formula  space group  method  wavelength (dip in reflectance) [nm]  reflectance (dip in reflectance) [%]
hexagonal Zr6GaSb2  P-62m  r2SCAN meta-GGA  480  40